DFT results

Compound	Space group	System	Functional	Remark	Result
Zn2ScAl3O8	Cm	-	revPBE	doubtful	m_h* (harmonic average over directions) 2.847 m_e
cubic aluminum phosphide	-	-1.6% biaxial strain in the (111) plane	GLLB-SC	-	m_h* (harmonic average over directions) 0.397 m_e
Cs2TaNbO6	Pmm2	-3.6% biaxial strain in the (001) plane, other dimensions held	DFT-r2SCAN	doubtful	m_h* (harmonic average over directions) 1.502 m_e
Al2O5Zr	Cmcm	+3% biaxial strain in the (001) plane	LAK	-	m_h* (harmonic average over directions) 1.140 m_e
Cd2MgO6Zn3	C222	-	DFT-PBE	-	m_h* (harmonic average over directions) 0.366 m_e
NbO6Pb2Y	Amm2	-	DFT-PBEsol	-	m_h* (harmonic average over directions) 0.684 m_e
CaNaP	P-62m	-	DFT-r2SCAN	-	m_h* (harmonic average over directions) 0.534 m_e
BiNi2SbY2	R3m	-	DFT-PBE	doubtful: the gap is so narrow that the bands may be inverted	m_h* (harmonic average over directions) 0.244 m_e
Al3GaMg2O8	C2/m	-2.4% biaxial strain in the (100) plane	DFT-PBE	doubtful	m_h* (harmonic average over directions) 1.642 m_e
Ce2HfO6	Immm	-	DFT-PBEsol	-	m_h* (harmonic average over directions) 1.499 m_e; energy difference ΔE with respect to the P-3m1 phase 8.46 meV/atom
CaHfKNbO6	F-43m	-	DFT-PBEsol	doubtful	m_h* (harmonic average over directions) 1.370 m_e
CuK2Sb	Cmcm	-	DFT-PBE	-	m_h* (harmonic average over directions) 1.320 m_e